Relaxed structures from a DFT study of interstitial Hf inside the layer in free-standing monolayer 1T-HfSe2

They can include metastable forms and reference structures, such as a clean host or a free molecule. Learned potentials proposed many of the starting structures, and made any amorphous part.

A slab (Hf37Se72, net moment 2 μB), relaxed in r2SCAN+rVV10:
109
Lattice="22.5286 0 0 -11.2643 19.5103 0 0 0 19" pbc="T T F"
Hf 9.383 18.422 7.461
Se 20.652 1.301 8.195
Se 7.313 17.229 8.192
Se 11.456 17.233 8.194
Se 1.853 1.069 8.328
Se 16.92 1.068 8.325
Se 9.386 14.119 8.323
Se 5.634 1.078 8.363
Se 9.386 1.079 8.38
Se 13.138 1.077 8.361
Se 3.751 4.339 8.363
Se 7.509 4.334 8.371
Se 11.263 4.334 8.37
Se 15.022 4.338 8.36
Se -0.003 4.369 8.365
Se 18.777 4.369 8.363
Se -1.878 7.599 8.393
Se 1.88 7.597 8.385
Se 5.628 7.588 8.379
Se 9.386 7.586 8.369
Se 13.144 7.588 8.377
Se 16.892 7.597 8.383
Se -3.755 10.839 8.403
Se -0.002 10.839 8.403
Se 3.746 10.83 8.384
Se 7.503 10.839 8.36
Se 11.269 10.84 8.359
Se 15.026 10.83 8.383
Se -5.622 14.084 8.394
Se -1.878 14.089 8.404
Se 1.865 14.083 8.395
Se 5.597 14.074 8.363
Se 13.174 14.076 8.363
Se -7.48 17.322 8.365
Se -3.744 17.339 8.386
Se -0.012 17.339 8.386
Se 3.723 17.32 8.364
Hf 7.504 0.002 9.939
Hf 11.27 0.002 9.938
Hf 1.859 3.234 9.897
Hf 5.621 3.245 9.916
Hf 13.152 3.245 9.913
Hf 16.915 3.23 9.894
Hf 9.387 3.25 9.928
Hf 0.013 6.516 9.937
Hf 3.754 6.497 9.938
Hf 7.509 6.504 9.927
Hf 11.265 6.504 9.926
Hf 15.019 6.496 9.936
Hf 18.758 6.515 9.936
Hf 5.637 9.759 9.937
Hf 9.386 9.768 9.912
Hf 13.135 9.758 9.936
Hf 3.75 12.988 9.938
Hf 7.515 13.033 9.894
Hf 11.256 13.033 9.893
Hf 15.022 12.987 9.937
Hf -5.614 16.263 9.938
Hf 1.858 16.262 9.939
Hf 9.385 16.358 9.857
Hf -7.533 19.502 9.898
Hf 3.779 19.501 9.895
Hf 7.594 19.457 9.858
Hf 11.182 19.461 9.862
Hf -1.879 3.323 9.975
Hf -1.879 9.756 9.958
Hf 1.878 9.754 9.961
Hf 16.893 9.753 9.96
Hf -3.754 13.004 9.959
Hf -0.003 13.004 9.959
Hf -9.326 16.222 9.975
Hf 5.569 16.222 9.974
Hf -1.878 16.259 9.962
Se -0.021 2.127 11.427
Se 18.794 2.126 11.424
Se 7.532 15.211 11.425
Se 11.239 15.212 11.424
Se -9.431 18.428 11.428
Se 5.675 18.427 11.426
Se 3.732 2.154 11.459
Se 7.501 2.172 11.484
Se 11.273 2.172 11.482
Se 15.042 2.153 11.457
Se -1.879 5.433 11.511
Se 1.875 5.396 11.481
Se 5.632 5.409 11.483
Se 9.387 5.419 11.484
Se 13.141 5.408 11.481
Se 16.898 5.395 11.478
Se -3.759 8.666 11.512
Se 0.002 8.666 11.513
Se 3.765 8.665 11.499
Se 7.518 8.676 11.481
Se 11.254 8.676 11.481
Se 15.007 8.664 11.497
Se -5.638 11.921 11.512
Se -1.879 11.921 11.518
Se 1.881 11.921 11.513
Se 5.651 11.936 11.479
Se 9.386 11.949 11.455
Se 13.121 11.936 11.478
Se -7.498 15.166 11.512
Se -3.758 15.178 11.513
Se 0.001 15.178 11.514
Se 3.741 15.166 11.513
Se -5.654 18.435 11.481
Se -1.878 18.437 11.5
Se 1.898 18.436 11.48
Se 9.386 18.425 11.539

A slab (Hf37Se72, net moment 2 μB), relaxed in HSE06:
109
Lattice="22.623 0 0 -11.3115 19.5921 0 0 0 19" pbc="T T F"
Hf 9.426 18.503 7.455
Se 20.739 1.309 8.191
Se 7.349 17.303 8.19
Se 11.504 17.304 8.192
Se 1.861 1.073 8.326
Se 16.992 1.073 8.325
Se 9.427 14.178 8.326
Se 5.657 1.081 8.364
Se 9.426 1.083 8.381
Se 13.196 1.081 8.363
Se -0.007 4.388 8.369
Se 3.766 4.357 8.364
Se 7.541 4.353 8.371
Se 11.312 4.353 8.371
Se 15.087 4.357 8.363
Se 18.86 4.388 8.369
Se -1.885 7.631 8.398
Se 1.888 7.63 8.388
Se 5.652 7.621 8.38
Se 9.426 7.619 8.371
Se 13.201 7.621 8.38
Se 16.965 7.63 8.388
Se -3.77 10.885 8.407
Se 0 10.885 8.407
Se 3.762 10.876 8.388
Se 7.535 10.886 8.364
Se 11.318 10.886 8.364
Se 15.091 10.877 8.388
Se -5.645 14.143 8.399
Se -1.885 14.148 8.408
Se 1.875 14.143 8.399
Se 5.623 14.137 8.37
Se 13.23 14.138 8.371
Se -7.514 17.391 8.371
Se -3.76 17.411 8.389
Se -0.011 17.411 8.389
Se 3.744 17.391 8.369
Hf 9.427 16.441 9.845
Hf 7.642 19.532 9.844
Hf 11.212 19.533 9.845
Hf 7.535 0.003 9.941
Hf 11.319 0.003 9.941
Hf 1.863 3.242 9.898
Hf 16.99 3.241 9.898
Hf 5.644 3.258 9.915
Hf 9.426 3.264 9.929
Hf 13.209 3.258 9.915
Hf 0.015 6.541 9.942
Hf 3.77 6.522 9.94
Hf 7.54 6.53 9.929
Hf 11.312 6.531 9.928
Hf 15.083 6.522 9.94
Hf 18.838 6.541 9.942
Hf 5.662 9.8 9.94
Hf 9.426 9.809 9.915
Hf 13.19 9.799 9.94
Hf 3.769 13.044 9.943
Hf 15.084 13.044 9.943
Hf 7.549 13.091 9.9
Hf 11.304 13.091 9.899
Hf -5.639 16.333 9.944
Hf 1.869 16.333 9.943
Hf -7.571 19.582 9.899
Hf 3.801 19.582 9.898
Hf -1.885 3.328 9.986
Hf -1.885 9.797 9.963
Hf 1.888 9.795 9.965
Hf 16.965 9.794 9.965
Hf -3.769 13.06 9.964
Hf -0.001 13.06 9.963
Hf -9.373 16.295 9.987
Hf -1.885 16.329 9.966
Hf 5.603 16.296 9.985
Se -0.02 2.131 11.428
Se 18.873 2.13 11.428
Se 7.571 15.278 11.429
Se 11.282 15.278 11.429
Se -9.475 18.509 11.43
Se 5.705 18.509 11.428
Se 3.747 2.163 11.46
Se 7.532 2.182 11.485
Se 11.321 2.182 11.485
Se 15.106 2.163 11.459
Se 1.884 5.417 11.483
Se 5.656 5.431 11.485
Se 9.426 5.442 11.486
Se 13.196 5.431 11.485
Se 16.969 5.417 11.483
Se -1.885 5.455 11.516
Se -3.773 8.702 11.517
Se 0.003 8.703 11.517
Se 3.782 8.7 11.502
Se 7.551 8.712 11.485
Se 11.302 8.712 11.485
Se 15.071 8.7 11.502
Se -5.661 11.971 11.518
Se -1.885 11.972 11.523
Se 1.891 11.972 11.518
Se 5.677 11.986 11.484
Se 9.426 11.999 11.46
Se 13.176 11.986 11.484
Se -7.529 15.231 11.518
Se -3.772 15.242 11.518
Se 0.003 15.243 11.518
Se 3.76 15.231 11.517
Se -5.678 18.515 11.484
Se -1.885 18.516 11.503
Se 1.908 18.515 11.484
Se 9.426 18.503 11.545

A slab (Hf37Se72, charge +2), relaxed in HSE06:
109
Lattice="22.623 0 0 -11.3115 19.5921 0 0 0 19" pbc="T T F"
Se 20.391 1.455 7.526
Se 11.46 16.928 7.535
Se 7.627 17.462 7.737
Se 16.84 1.203 7.808
Se 9.464 13.981 7.817
Se 5.696 14.117 7.814
Se 1.9 14.158 7.833
Se 3.763 17.464 7.811
Se 13.155 1.132 7.928
Se 18.798 4.454 7.943
Se -1.892 7.634 7.913
Se 1.904 7.601 7.948
Se 16.911 7.632 7.945
Se 7.56 10.827 7.933
Se -3.785 10.878 7.902
Se 0.012 10.885 7.877
Se 3.8 10.859 7.888
Se -5.649 14.138 7.923
Se -1.881 14.161 7.88
Se -0.009 17.452 7.888
Se 9.392 1.115 7.998
Se 11.258 4.352 8.021
Se 15.027 4.386 7.958
Se 5.664 7.577 7.998
Se 9.397 7.576 8.024
Se 13.154 7.597 7.996
Se 11.312 10.823 7.967
Se 15.063 10.833 7.952
Se 13.257 14.053 7.957
Se -3.778 17.438 7.954
Se 5.579 1.081 8.138
Se 0.058 4.325 8.05
Se 3.728 4.29 8.135
Se 7.47 4.313 8.097
Se -7.537 17.475 8.06
Hf 10.735 19.258 8.193
Se 1.662 0.958 8.478
Hf 18.711 0.113 9.215
Hf 9.453 16.148 9.222
Hf 5.676 16.338 9.28
Hf 15.038 0.013 9.433
Hf -1.882 9.836 9.446
Hf 1.899 9.834 9.449
Hf 7.531 13.017 9.44
Hf 0.024 13.075 9.41
Hf 3.783 13.077 9.386
Hf 1.906 16.33 9.384
Hf 11.312 0 9.5
Hf 13.158 3.273 9.548
Hf 16.89 3.339 9.497
Hf -1.97 3.411 9.494
Hf -3.817 6.612 9.495
Hf -0.025 6.633 9.493
Hf -5.655 9.796 9.501
Hf 5.656 9.796 9.503
Hf -7.494 12.98 9.508
Hf -3.734 13.044 9.452
Hf 11.337 12.959 9.51
Hf -9.341 16.181 9.507
Hf -5.578 16.253 9.504
Hf -1.845 16.319 9.453
Hf 9.407 3.262 9.617
Hf 7.529 6.515 9.618
Hf 11.288 6.517 9.593
Hf 15.046 6.548 9.55
Hf 3.781 6.576 9.564
Hf 9.414 9.758 9.555
Hf 13.194 9.756 9.557
Hf -3.725 19.579 9.567
Hf 5.637 3.254 9.722
Hf 1.86 3.444 9.779
Hf -7.398 19.479 9.784
Se 9.65 18.635 10.523
Hf 0.577 0.334 10.807
Se 18.849 2.116 10.941
Se 3.842 15.28 10.905
Se 7.584 15.304 10.867
Se 5.734 18.511 10.863
Se 15.091 2.154 11.046
Se -1.945 5.539 11.045
Se 0 8.769 11.036
Se -1.842 11.996 11.006
Se 1.915 12.016 10.98
Se 5.648 12.015 11.006
Se -3.714 15.207 11.044
Se 0.054 15.241 10.98
Se 11.255 15.267 10.951
Se 1.92 18.477 11.003
Se 11.321 2.14 11.113
Se 13.193 5.431 11.121
Se 16.961 5.454 11.078
Se 7.513 8.733 11.117
Se 11.3 8.707 11.126
Se 15.097 8.714 11.101
Se -3.751 8.759 11.051
Se 3.752 8.764 11.071
Se -5.599 11.96 11.057
Se 9.409 11.991 11.056
Se 13.204 11.959 11.09
Se -7.485 15.138 11.058
Se -1.843 18.46 11.073
Se 7.549 2.128 11.19
Se 9.413 5.434 11.17
Se 5.616 5.474 11.189
Se 1.848 5.61 11.185
Se -5.528 18.39 11.192
Se 3.685 2.129 11.264
Se -0.148 2.663 11.466
Se -9.079 18.137 11.474

A slab (Hf37Se72, charge +1, net moment 1 μB), relaxed in HSE06:
109
Lattice="22.623 0 0 -11.3115 19.5921 0 0 0 19" pbc="T T F"
Se 20.386 1.452 7.54
Se 11.45 16.928 7.538
Se 16.842 1.199 7.831
Se 9.459 13.986 7.83
Se 5.696 14.123 7.828
Se 1.904 14.161 7.843
Se 3.768 17.464 7.829
Se 7.622 17.462 7.761
Se 13.162 1.131 7.933
Se 18.794 4.454 7.948
Se -1.894 7.635 7.914
Se 1.901 7.606 7.936
Se 16.912 7.63 7.943
Se 7.56 10.833 7.932
Se 15.065 10.831 7.942
Se -3.783 10.877 7.899
Se 0.012 10.886 7.87
Se 3.8 10.866 7.891
Se 13.255 14.049 7.946
Se -5.646 14.134 7.912
Se -1.877 14.159 7.87
Se -3.773 17.435 7.934
Se -0.001 17.451 7.891
Se 9.402 1.115 7.988
Se 0.05 4.33 8.046
Se 11.266 4.352 8.013
Se 15.032 4.385 7.969
Se 5.667 7.584 7.988
Se 9.401 7.58 8.013
Se 13.159 7.597 7.997
Se 11.314 10.825 7.968
Se -7.536 17.47 8.044
Se 5.582 1.081 8.107
Se 3.726 4.294 8.108
Se 7.478 4.317 8.078
Hf 10.727 19.254 8.207
Se 1.658 0.958 8.463
Hf 18.706 0.109 9.242
Hf 9.447 16.144 9.24
Hf 5.671 16.335 9.31
Hf -1.883 9.837 9.446
Hf 1.896 9.835 9.448
Hf -3.734 13.043 9.445
Hf 0.022 13.074 9.413
Hf 3.78 13.075 9.397
Hf -1.846 16.316 9.447
Hf 1.902 16.328 9.397
Hf 11.312 0 9.501
Hf 15.034 0.015 9.454
Hf 16.891 3.34 9.514
Hf -1.972 3.417 9.501
Hf -3.819 6.616 9.501
Hf -0.026 6.634 9.489
Hf 3.782 6.581 9.549
Hf -5.655 9.796 9.5
Hf 5.656 9.796 9.502
Hf -7.492 12.977 9.499
Hf 7.53 13.012 9.453
Hf 11.338 12.958 9.512
Hf -9.339 16.175 9.498
Hf -5.579 16.253 9.486
Hf -3.721 19.577 9.548
Hf 9.41 3.264 9.606
Hf 13.159 3.276 9.555
Hf 7.532 6.517 9.606
Hf 11.29 6.518 9.59
Hf 15.046 6.549 9.556
Hf 9.416 9.758 9.555
Hf 13.195 9.755 9.555
Hf 5.642 3.257 9.693
Hf 1.865 3.448 9.761
Hf -7.393 19.483 9.759
Se 9.653 18.634 10.542
Hf 0.585 0.338 10.801
Se 3.835 15.275 10.925
Se 7.586 15.299 10.894
Se 5.731 18.512 10.895
Se 18.849 2.123 10.956
Se -0.002 8.767 11.034
Se -1.847 11.995 11.004
Se 1.91 12.012 10.99
Se 5.646 12.008 11.015
Se -3.72 15.207 11.032
Se 0.047 15.241 10.99
Se 11.263 15.262 10.954
Se 1.911 18.477 11.015
Se 11.313 2.142 11.112
Se 15.086 2.157 11.068
Se 13.19 5.433 11.132
Se -1.943 5.543 11.054
Se 16.958 5.458 11.088
Se 7.512 8.726 11.112
Se 11.301 8.706 11.131
Se 15.095 8.715 11.101
Se -3.753 8.761 11.059
Se 3.751 8.759 11.071
Se -5.601 11.962 11.058
Se 9.412 11.986 11.066
Se 13.207 11.957 11.087
Se -7.482 15.138 11.051
Se -1.85 18.461 11.069
Se 3.689 2.129 11.24
Se 7.544 2.128 11.174
Se 9.408 5.432 11.16
Se 5.616 5.469 11.174
Se 1.852 5.606 11.172
Se -5.53 18.393 11.17
Se -0.139 2.665 11.462
Se -9.073 18.138 11.46

A slab (Hf37Se72, charge +2), relaxed in rev-vdW-DF2:
109
Lattice="22.4991 0 0 -11.2495 19.4848 0 0 0 19" pbc="T T F"
Se 20.265 1.448 7.504
Se 11.386 16.827 7.501
Se 7.594 17.374 7.723
Se 16.741 1.212 7.804
Se 0.012 10.821 7.825
Se 9.419 13.891 7.804
Se 5.68 14.038 7.787
Se -1.871 14.083 7.822
Se 1.899 14.086 7.782
Se -0.006 17.371 7.847
Se 3.749 17.385 7.785
Se 13.085 1.142 7.926
Se 18.689 4.429 7.942
Se -1.89 7.583 7.883
Se 1.895 7.551 7.912
Se 16.805 7.581 7.942
Se -3.776 10.809 7.862
Se 3.791 10.794 7.851
Se 7.53 10.761 7.929
Se 14.968 10.762 7.942
Se 13.179 13.969 7.939
Se -5.627 14.056 7.879
Se -3.762 17.35 7.907
Se 9.343 1.122 7.981
Se 0.053 4.293 8.03
Se 11.199 4.332 8.04
Se 14.939 4.365 7.973
Se 5.643 7.531 7.986
Se 9.35 7.533 8.042
Se 13.076 7.55 8.015
Se 11.249 10.755 7.974
Se -7.505 17.385 8.026
Se 5.549 1.087 8.113
Se 3.715 4.263 8.116
Se 7.434 4.293 8.101
Hf 10.65 19.139 8.197
Se 1.641 0.949 8.456
Hf 18.597 0.124 9.229
Hf 9.405 16.042 9.227
Hf 5.664 16.261 9.263
Hf 14.954 0.013 9.447
Hf -1.87 9.785 9.415
Hf 1.896 9.789 9.417
Hf 7.487 12.944 9.449
Hf -3.71 12.973 9.413
Hf 0.028 13.006 9.366
Hf 3.77 13.016 9.359
Hf -1.824 16.232 9.413
Hf 1.907 16.241 9.356
Hf 11.25 0 9.499
Hf 16.786 3.322 9.525
Hf -1.96 3.395 9.502
Hf -3.797 6.577 9.501
Hf -0.02 6.609 9.478
Hf -5.625 9.742 9.501
Hf 5.624 9.742 9.503
Hf -7.452 12.908 9.499
Hf 11.27 12.875 9.525
Hf -9.29 16.09 9.496
Hf -5.536 16.162 9.473
Hf 9.341 3.244 9.644
Hf 13.073 3.253 9.586
Hf 3.761 6.54 9.556
Hf 7.48 6.468 9.646
Hf 11.221 6.479 9.636
Hf 14.96 6.512 9.587
Hf 9.353 9.696 9.588
Hf 13.119 9.699 9.587
Hf -3.704 19.472 9.551
Hf 5.585 3.225 9.739
Hf 1.844 3.442 9.773
Hf -7.346 19.361 9.771
Se 9.608 18.537 10.547
Hf 0.599 0.347 10.806
Se 3.814 15.193 10.901
Se 7.535 15.224 10.887
Se 5.7 18.399 10.887
Se 18.754 2.1 10.973
Se -0.001 8.73 11.03
Se -1.827 11.936 10.986
Se 1.899 11.952 10.962
Se 5.607 11.955 11.02
Se -3.69 15.12 11.025
Se 0.05 15.155 10.96
Se 11.196 15.193 10.97
Se 1.906 18.364 11.017
Se 15.012 2.134 11.091
Se 16.877 5.428 11.12
Se -1.931 5.515 11.061
Se -3.719 8.722 11.06
Se 3.718 8.724 11.076
Se 15.026 8.675 11.139
Se -5.555 11.904 11.058
Se 9.355 11.934 11.092
Se 13.14 11.902 11.119
Se -7.439 15.056 11.057
Se -1.835 18.344 11.072
Se 7.502 2.099 11.215
Se 11.256 2.114 11.151
Se 5.569 5.446 11.217
Se 9.351 5.398 11.22
Se 13.122 5.4 11.178
Se 1.829 5.593 11.199
Se 7.459 8.691 11.155
Se 11.238 8.663 11.178
Se -5.491 18.272 11.195
Se 3.655 2.109 11.278
Se -0.138 2.659 11.499
Se -9.017 18.036 11.494

A slab (Hf37Se72, charge +1, net moment 1 μB), relaxed in rev-vdW-DF2:
109
Lattice="22.4991 0 0 -11.2495 19.4848 0 0 0 19" pbc="T T F"
Se 20.263 1.445 7.511
Se 11.384 16.826 7.511
Se 7.595 17.375 7.738
Se 16.745 1.204 7.81
Se 0.012 10.824 7.831
Se 9.416 13.899 7.811
Se 5.677 14.041 7.794
Se -1.87 14.083 7.831
Se 1.897 14.085 7.797
Se 3.749 17.38 7.794
Se 13.086 1.136 7.919
Se 18.688 4.43 7.934
Se -1.887 7.589 7.885
Se 1.895 7.558 7.907
Se 16.81 7.585 7.93
Se -3.77 10.814 7.87
Se 3.788 10.8 7.858
Se 7.528 10.766 7.92
Se 14.973 10.766 7.931
Se 13.181 13.969 7.935
Se -5.621 14.056 7.887
Se -3.757 17.347 7.909
Se -0.003 17.365 7.858
Se 9.347 1.118 7.977
Se 0.05 4.301 8.023
Se 11.2 4.33 8.019
Se 14.943 4.364 7.964
Se 5.643 7.536 7.977
Se 9.349 7.535 8.019
Se 13.08 7.552 8
Se 11.251 10.759 7.966
Se -7.499 17.379 8.025
Se 5.554 1.086 8.096
Se 3.719 4.267 8.093
Se 7.437 4.294 8.085
Hf 10.645 19.136 8.206
Se 1.643 0.947 8.44
Hf 18.588 0.115 9.246
Hf 9.395 16.041 9.244
Hf 5.652 16.253 9.282
Hf -1.872 9.785 9.426
Hf 1.89 9.787 9.426
Hf -3.711 12.971 9.427
Hf 0.025 13.004 9.383
Hf 3.763 13.01 9.371
Hf -1.829 16.228 9.427
Hf 1.899 16.239 9.371
Hf 11.249 0 9.5
Hf 14.948 0.015 9.451
Hf 16.79 3.323 9.521
Hf -1.96 3.395 9.499
Hf 3.762 6.546 9.548
Hf -3.798 6.579 9.499
Hf -0.023 6.606 9.477
Hf -5.625 9.742 9.5
Hf 5.625 9.742 9.5
Hf -7.451 12.905 9.501
Hf 7.488 12.939 9.452
Hf 11.273 12.879 9.523
Hf -9.289 16.089 9.499
Hf -5.54 16.161 9.478
Hf -3.7 19.47 9.549
Hf 9.35 3.246 9.629
Hf 13.078 3.257 9.573
Hf 7.486 6.475 9.63
Hf 11.225 6.481 9.617
Hf 14.961 6.513 9.573
Hf 9.36 9.698 9.574
Hf 13.121 9.7 9.574
Hf 5.597 3.232 9.718
Hf 1.855 3.444 9.751
Hf -7.339 19.368 9.756
Se 9.608 18.537 10.559
Hf 0.607 0.349 10.794
Se 3.813 15.191 10.915
Se 7.532 15.218 10.905
Se 5.695 18.399 10.905
Se 18.75 2.107 10.975
Se -0.002 8.725 11.034
Se -1.83 11.932 11
Se 1.9 11.95 10.981
Se 5.607 11.949 11.023
Se -3.693 15.12 11.035
Se 0.05 15.155 10.981
Se 11.199 15.185 10.975
Se 1.902 18.366 11.023
Se 11.253 2.12 11.142
Se 15.007 2.138 11.091
Se 16.871 5.428 11.113
Se -1.932 5.515 11.063
Se -3.724 8.718 11.068
Se 3.722 8.719 11.08
Se 7.462 8.685 11.143
Se 15.02 8.671 11.13
Se -5.561 11.9 11.069
Se 9.355 11.928 11.092
Se 13.137 11.896 11.114
Se -7.439 15.054 11.065
Se -1.837 18.349 11.081
Se 7.501 2.105 11.206
Se 5.573 5.443 11.206
Se 9.352 5.4 11.203
Se 13.12 5.402 11.169
Se 1.834 5.585 11.187
Se 11.238 8.661 11.17
Se -5.494 18.28 11.19
Se 3.653 2.11 11.261
Se -0.134 2.659 11.487
Se -9.013 18.038 11.489

A slab (Hf37Se72, net moment 2 μB), relaxed in rev-vdW-DF2:
109
Lattice="22.4991 0 0 -11.2495 19.4848 0 0 0 19" pbc="T T F"
Se 20.262 1.443 7.511
Se 11.381 16.827 7.512
Se 7.59 17.372 7.745
Se 16.743 1.202 7.813
Se 0.011 10.825 7.83
Se 9.412 13.899 7.812
Se 5.674 14.043 7.798
Se -1.869 14.082 7.83
Se 1.896 14.085 7.798
Se 3.749 17.377 7.798
Se 13.086 1.132 7.913
Se 18.685 4.431 7.935
Se -1.89 7.59 7.885
Se 1.891 7.559 7.906
Se 16.808 7.584 7.93
Se -3.771 10.812 7.872
Se 3.783 10.802 7.857
Se 7.523 10.766 7.913
Se 14.972 10.764 7.93
Se 13.181 13.966 7.934
Se -5.621 14.052 7.885
Se -3.757 17.343 7.906
Se -0.003 17.36 7.857
Se 9.347 1.115 7.966
Se 0.046 4.303 8.024
Se 11.199 4.326 8.008
Se 14.941 4.363 7.962
Se 5.639 7.537 7.966
Se 9.346 7.535 8.008
Se 13.078 7.55 7.992
Se 11.25 10.757 7.961
Se -7.5 17.374 8.025
Se 5.551 1.081 8.085
Se 3.712 4.267 8.085
Se 7.437 4.293 8.072
Hf 10.642 19.135 8.213
Se 1.644 0.949 8.437
Hf 18.585 0.116 9.251
Hf 9.394 16.037 9.251
Hf 5.652 16.253 9.294
Hf -1.865 9.792 9.427
Hf 1.894 9.792 9.428
Hf -3.702 12.973 9.427
Hf 0.03 13.007 9.389
Hf 3.765 13.011 9.377
Hf -1.823 16.229 9.428
Hf 1.901 16.24 9.377
Hf 11.249 0 9.498
Hf 14.944 0.015 9.454
Hf 16.783 3.325 9.522
Hf -1.965 3.405 9.499
Hf -3.802 6.586 9.5
Hf -0.022 6.613 9.477
Hf 3.765 6.55 9.543
Hf -5.625 9.742 9.5
Hf 5.625 9.742 9.498
Hf -7.447 12.899 9.5
Hf 7.485 12.934 9.454
Hf 11.272 12.872 9.522
Hf -9.283 16.08 9.499
Hf -5.533 16.159 9.476
Hf -3.694 19.47 9.543
Hf 9.349 3.245 9.619
Hf 13.072 3.256 9.57
Hf 7.485 6.474 9.619
Hf 11.22 6.478 9.608
Hf 14.952 6.511 9.573
Hf 9.356 9.693 9.569
Hf 13.115 9.693 9.573
Hf 5.598 3.232 9.702
Hf 1.856 3.447 9.751
Hf -7.336 19.368 9.751
Se 9.606 18.536 10.563
Hf 0.607 0.35 10.787
Se 3.813 15.191 10.924
Se 7.535 15.216 10.914
Se 5.695 18.402 10.914
Se 18.75 2.111 10.975
Se 0.001 8.728 11.037
Se -1.827 11.935 11.007
Se 5.61 11.947 11.029
Se 1.905 11.95 10.989
Se -3.69 15.121 11.037
Se 0.052 15.159 10.989
Se 11.204 15.182 10.975
Se 1.902 18.369 11.03
Se 11.253 2.124 11.139
Se 15.006 2.141 11.092
Se 16.871 5.432 11.115
Se -1.93 5.518 11.065
Se -3.722 8.721 11.071
Se 3.727 8.718 11.083
Se 7.466 8.683 11.139
Se 15.021 8.672 11.128
Se -5.558 11.901 11.071
Se 9.357 11.925 11.091
Se 13.14 11.894 11.114
Se -7.435 15.054 11.065
Se -1.836 18.353 11.083
Se 7.501 2.108 11.198
Se 5.577 5.442 11.198
Se 9.353 5.4 11.198
Se 13.118 5.402 11.168
Se 1.838 5.587 11.187
Se 11.238 8.659 11.168
Se -5.492 18.282 11.187
Se 3.661 2.114 11.254
Se -0.132 2.658 11.488
Se -9.013 18.041 11.489
